First-principles data

formula & system & method & remark & (-1/-2) charge transition level above the a-InGaZn4O7 VBM [eV] & trap level (-1/-2) below EC of a-InGaZn4O7 [eV] & (-1/-2) charge transition level above the a-Al2O3 VBM [eV] & trap level (-1/-2) below EC of a-Al2O3 [eV] \\
\hline
interstitial O near the a-Al2O3/a-InGaZn4O7 interface & site 0.6 Å into a-InGaZn4O7 as measured from interface 2, bonding partners 1 In + 1 O + 1 Zn and 1 Al + 2 In + 1 Zn in charge states 0 and -2, respectively & HSE06 hybrid DFT & one site in one model; a metastable level; not converged with the cell's size; this method missed its lab check & 1.41 & 1.07 & 1.53 & 3.91 \\